(115)-oriented tetragonal Pd₅Au₄Sn surface (P4̄m2); DFT-r2SCAN; work function 5.04 eV
rhombohedral Y₄Rh₃Pt₉ (R3̄m), Bᵢ defect; DFT-r2SCAN; binding energy of one added B atom 0.21 eV; volume that one added B atom takes up 9.7 Å³; change of the cell's net moment with one B atom added 0.00 μB
CaAgSnSbO6 (R-3); DFT-r2SCAN; density 5.92 g/cm³; energy above competing phases 87 meV/atom; cohesive energy 4.58 eV/atom
Chevrel-phase Li₂Mo₃S₄; DFT-r2SCAN; bulk modulus 72 GPa
NaHfTa4Bi (P4/nmm); r2SCAN+rVV10; energy of formation -0.06 eV/atom
cubic Ba₂AuAs (Fm3̄m); DFT-r2SCAN; calculated band gap 0.83 eV
Ga2GeO5 (P-1); DFT-r2SCAN; shear modulus 85 GPa; Young's modulus 217 GPa
NaLuO2 (R-3m); DFT-r2SCAN; volume 13.1 Å³/atom